DFT results

Formula & Symmetry & Method & Bulk modulus [GPa] & observed \\
\hline
Si & - & vdW-DF2 & 74 & bulk modulus 99 GPa (diamond) \\
t-ZrO$_{2}$ & - & SevenNet-0 (machine-learned potential) & 152 & ZrO2 (phase not stated): bulk modulus 212 GPa \\
ScCu$_{2}$PS$_{2}$ & I4/mmm & MACE-MPA-0 (machine-learned potential) & 74 & - \\
RuCoNi3Al5 & Amm2 & PET-OMat-S (machine-learned potential) & 167 & - \\
CuAu-ordered GaAlAs$_{2}$ & P-4m2 & PET-OMat-S (machine-learned potential) & 63 & - \\
B1 LaS & - & r²SCAN & 84 & bulk modulus 83 GPa (fcc) \\
InGaTe$_{3}$ & P6$_{3}$/mmc & GGA-PBE & 39 & - \\
HgCd2S2Se & P3m1 & GGA-PBE & 49 & - \\